| crystal | symmetry | method | K0 [GPa] | experimental value |
|---|---|---|---|---|
| Hf3Rh3Si2Ge | P-6 | MACE-MPA-0 (machine-learned potential) | 190 | - |
| MoW₂NbS₈ | P6̄m2 | PBE+D3(BJ) | 64 | - |
| BiNaO₃ | R3̄c | SevenNet-l3i5+D3(BJ) (machine-learned potential) | 103 | - |
| cubic SnBaO₃ | Pm3̄m | WC | 144 | bulk modulus = 146 GPa (cubic, ceramic) |
| ordered Hf₃Sn₀.₅Si₀.₅O₈ | C2/m | SevenNet-0 (machine-learned potential) | 205 | - |
| AlInS₃ | R3c | DFT (PBEsol) | 88 | - |
| ordered InAs₀.₂Sb₀.₈ | R3m | MACE-MPA-0 (machine-learned potential) | 42 | - |
| L10 NiFe | - | DFT (PBEsol) | 208 | - |